DFT results

* originally adsorbate-free Si(100) with buckled dimer rows in p(2×2) order, with 1.7 H nm⁻² added by adsorption, removal of one surface atom as SiH2(g), 1.18 nm² cell: r²SCAN+rVV10 (remark: not checked against measurements; an upper bound) removal energy (at the easiest site found, with any ligands taken from the surface) 6.50 eV
* initially bare Si0.5Ge0.5(100), with buckled dimers (p(2×2)), after adsorbing 13.1 F per nm², removal of one surface atom as SiF4(g), 1.23 nm² cell: HSE06//r²SCAN+rVV10 (remark: not checked against measurements; a rebuilt layer, which a real surface needn't reach; an upper bound; one random arrangement of the alloy) removal energy (at the easiest site found, with any ligands taken from the surface) 0.86 eV